palladium(II) chloride [No. 166] by LDA (VWN) (remark: doubtful) => electronic DOS in a window of about ±0.4 eV centered on the Fermi energy 1.505 states/eV per atom
HfSTe, 2D sheet, two layers, parallel, S over Hf by PBE+D3(BJ) => lattice parameter a 3.667 angstrom, nearest-neighbor distance averaged over all atoms 2.665 angstrom, z_max − z_min of the atomic positions 9.873 angstrom, center-to-center interlayer distance 6.468 angstrom
ordered WSi0.5Ge0.5 [No. 25] by MACE-MPA-0 (machine-learned potential) => formation enthalpy 0.12 eV atom⁻¹
NiWNb2Mo4 [No. 129], 2 + 2 superlattice by DFT (PBE) => bulk modulus B 227 GPa
ordered HfSe0.5Te1.5 [No. 156] by PBE+D3(BJ) => formation enthalpy -0.94 eV atom⁻¹
WS2, sheet, two layers, turned 180°, S over a hollow by PET-OMAD-S+D3(BJ) (machine-learned potential) => bilayer E_bind per unit area 0.887 J m⁻²
RbKCl2 [P4/mmm], 1 + 1 superlattice by RPBE => cell volume per atom 32.8 Å³ per atom
TiNbCN [P3m1] by DFT (r2SCAN) => lattice parameter a 3.025 angstrom, lattice parameter c 5.270 angstrom, crystal density 6.633 g/cc, nearest-neighbor distance averaged over all atoms 2.167 angstrom, average distance from Ti to its 6 nearest neighbors 2.171 angstrom
TaNb3Bi2P2 [No. 25] by DFT (PBE) => electronic DOS in a window of about ±0.4 eV centered on the Fermi energy 0.449 states/eV per atom
TaNbSi2C4 [No. 156], 1 + 1 superlattice by DFT (PBEsol) => electronic DOS in a window of about ±0.4 eV centered on the Fermi energy 0.367 states/eV per atom
OsAsP [No. 10], 1 + 1 superlattice by DFT (PBEsol) => average distance from P to its 4 nearest neighbors 2.394 angstrom, average distance from As to its 4 nearest neighbors 2.425 angstrom
FeW [No. 221], 1 + 1 superlattice by MS2 => electronic DOS in a window of about ±0.4 eV centered on the Fermi energy 0.722 states/eV per atom, DOS spin polarization near EF 40.68 %, max. atomic spin moment ms 1.740 μ_B
InGaTe2, sheet by HSE06@PBE => calculated bandgap energy 2.00 eV
Li2AgBi [F-43m] by DFT (PBE) => electronic DOS in a window of about ±0.4 eV centered on the Fermi energy 0.099 states/eV per atom
tantalum disulfide, 2D sheet, two layers, turned 180°, S over a hollow by DFT-LDA => work function Φ 6.27 eV
PtPdTe2SeS [Pm], 2 + 2 superlattice by PBE+D3(BJ) => formation enthalpy -0.36 eV atom⁻¹
In2Ga2AsSb3 [No. 25] by DFT (PBE) => cell volume per atom 31.5 Å³ per atom
NiClBr, 2D sheet, two layers, turned 180°, Cl over Cl by DFT-LDA (remark: doubtful) => EA 5.28 eV
Mg3Zn3SSe5 [No. 8], 2 + 2 superlattice by DFT (r2SCAN) => orientationally averaged effective hole mass (harmonic average) 0.457 m₀
InGaSeTe, 2D sheet, two layers, parallel, Se over Ga by PBE+D3(BJ) => bilayer E_bind per unit area 0.305 J m⁻²
NbTiN2 [No. 164] by MACE-MPA-0 (machine-learned potential) => cell volume per atom 10.4 Å³ per atom
ordered Mo0.5W0.5Si2 [No. 59], 2 + 2 superlattice by DFT (PBEsol) => formation enthalpy -0.52 eV atom⁻¹
Hf2Zr2CN3 [No. 12], 2 + 2 superlattice by vdW-DF-cx => electronic DOS in a window of about ±0.4 eV centered on the Fermi energy 0.275 states/eV per atom
MgCd3Se2S2 [No. 35], 1 + 1 superlattice by MACE-MPA-0 (machine-learned potential) => formation enthalpy -0.81 eV atom⁻¹
SnPb3Se4 [R3m] by DFT (PBEsol) => calculated bandgap energy 0.00 eV
Bi2Te2S, 2D sheet, two layers, parallel, Te over Te by r²SCAN+rVV10 => EA 4.51 eV
FeCoPtNi [No. 123] by PET-OMat-S (machine-learned potential) => bulk modulus B 188 GPa
ordered Al0.5Ga0.5P [No. 115], 4 + 4 superlattice by revPBE => effective mass of electrons 0.37 m₀
molybdenum ditelluride, 2D sheet, two layers, turned 180°, Te over a hollow by MS2 => calculated direct gap Eg,dir 1.112 eV
HfTiSiGe [No. 47], 1 + 1 superlattice by vdW-DF2 (remark: doubtful: it relaxed to a cell whose proportions differ from the given one's by over 8%) => formation enthalpy -0.21 eV atom⁻¹
face-centered cubic technetium by DFT (r2SCAN) => calculated bandgap energy 0.00 eV [experiment: Tc (phase not stated): band gap 0 eV (metallic, no gap)]
SnS2, sheet, two layers, parallel, S over Sn by HSEsol => E_vac − E_VBM 7.35 eV